## O vacancy in the vicinity of the a-InGa3Zn2O8/a-Al2O3 interface, at a depth of 5.2 Å in amorphous Al2O3 from interface 1, 4-fold coordinated by Al
HISS results
remark: one site in one model; one charge is only metastable; the same calculation in HSE06 missed its lab check
Fermi level above the amorphous InGa3Zn2O8 VBM at which charge states +1 and 0 have equal formation energy: 4.34 eV

## 2H-WS2:As (P63/mmc, [As] = 7.7×10²⁰ cm⁻³, 2.08% of S sites), bulk layered material, ordered neutral dopants, lattice constants fixed at pristine r2SCAN+rVV10 values, SOC neglected
r2SCAN on r2SCAN+rVV10 geometries results
remark: the same calculation in HSE06 missed its lab check
calculated Eg(doped) − Eg(undoped), taken between host-like band edges: -0.058 eV

## sulfur interstitial in the subsurface region of Ir(111), most stable subsurface site at depths of 2.15 to 4.3 Å, 1.7 S per nm²
rev-vdW-DF2 results
remark: a host atom moved far off its site
largest atomic displacement in the host lattice: 1.40 Å
host-lattice strain energy: 4.32 eV

## wurtzite AlN with 4.17% B on the cation sublattice, (0001) film, -2% biaxial strain, Al46B2N48 SQS cell, homogeneous polarization switching via the h-BN-like structure
r2SCAN+rVV10 results
remark: not checked against measurements
energy barrier to polarisation reversal, ΔEb: 576.2 meV per formula unit
total energy change on polarization reversal with the dopant configuration frozen: 0.0 meV per formula unit

## bare TiN(100), reaction Mo(NtBu)2(NMe2)2 → Mo(NtBu)2(NMe2)* + NMe2* (Mo(NtBu)2(NMe2)2 = bis(tert-butylimido)bis(dimethylamido)molybdenum) at a full inhibitor layer of pyridine (bound by pyridine → C5H4N* + ½ H2; 4.5 per nm²), less one molecule per cell,, 1.78 nm² cell, gas at 10 Pa
transition-state theory on r2SCAN+rVV10 results
remark: not checked against measurements; from a constrained structure, not a true saddle; with estimated vibrations
Arrhenius activation energy referenced to the adsorbed state at 250 °C: 1.22 eV
base-10 logarithm of the Arrhenius A factor for reaction from the adsorbed precursor state in s⁻¹ at 250 °C: 8.6
log10(k/s⁻¹) from the adsorbed state at 250 °C: -3.2
log10(forward TOF / s⁻¹) at 250 °C, without the back reaction: -12.8

## gaseous S(OH)⁺, triplet, cation of: hydroxosulfur
r2SCAN-D4//ωB97X-D3(BJ) results
remark: the singlet is spin-contaminated, so the true gap is probably about twice this
ΔE_elec(singlet − triplet): 0.30 eV

## perovskite-phase SrTiO3 with Sn occupying 6 of the Ti sites in 8 formula units, single stress-free SQS cell, P21, axes apc ≤ bpc ≤ cpc
r2SCAN+rVV10 results
remark: not checked against measurements; omits the quantum motion that keeps real SrTiO3 non-polar; includes local shifts around the defects
mean polar off-centring of titanium along the a axis: 0.106 Å
avg. Ti polar shift ∥ b: 0.000 Å
average polar shift of Ti in the c direction: 0.000 Å
P_ionic from formal oxidation states: 4.6 μC/cm²

## an isolated pair of neutral Si and Lu atoms, lowest electronic state found
scalar-relativistic r2SCAN results
ε_HOMO(R = 0.6 Å): -4.16 eV
ε_HOMO(R = 0.7 Å): -4.77 eV
ε_HOMO(R = 0.8 Å): -3.47 eV
ε_HOMO(R = 0.9 Å): -3.46 eV
ε_HOMO(R = 1 Å): -3.37 eV
ε_HOMO(R = 1.1 Å): -3.72 eV